* RbScTl2I6 (R3), neutral Sc-on-Tl antisite (site 2 of 2), 30-atom cell: BLYP net spin moment of the cell 2 μB, largest spin moment on one atom 0.566 μB
* CaPd4P2 (#136), (001) facet, slab thickness = 5.5 Å: r²SCAN computed band gap 0.00 eV